| Compound | Case | Method | Remark | Result |
|---|---|---|---|---|
| adsorbate-free Cu(100) surface | ordered monolayer of the alkyne C10H18 (R-C≡CH → RCC* + ½ H2, R = octyl) | r2SCAN+rVV10 on rev-vdW-DF2 geometries | not checked against measurements; a small difference, which magnifies errors | incremental reaction energy per added molecule (3.94 → 4.51 nm⁻², negative if exothermic) -1.3 eV; incremental reaction energy per added molecule (4.51 → 5.26 nm⁻², negative if exothermic) -1.7 eV |
| amorphous HfO2 slab terminated by 6.7 F per nm² | inhibitor layer of aniline (bound by aniline → aniline*), simulation cell cross-section 1.19 nm² | rev-vdW-DF2//r2SCAN+rVV10 | r2SCAN+rVV10 missed its lab check on layers' densities and losses; one patch of a glass that a learned potential made; the slab has a lower form | mean reaction energy of the molecules added between 0 and 0.8 per nm² -1.36 eV; mean reaction energy of the molecules added between 0.8 and 1.7 per nm² -1.33 eV; mean reaction energy of the molecules added between 1.7 and 2.5 per nm² -1.30 eV; mean reaction energy of the molecules added between 2.5 and 3.3 per nm² -0.89 eV; mean reaction energy of the molecules added between 3.3 and 4.2 per nm² -0.40 eV |
| bare α-Al2O3(0001) | ordered monolayer of the thiol C12H26S (R-SH → RS* + H*, R = dodecyl, H* on a surface anion) | BEEF-vdW on rev-vdW-DF2 geometries | not checked against measurements; a small difference, which magnifies errors | incremental reaction energy per added molecule (2.56 → 3.41 nm⁻², negative if exothermic) -2.0 eV; incremental reaction energy per added molecule (3.41 → 5.11 nm⁻², negative if exothermic) -1.3 eV |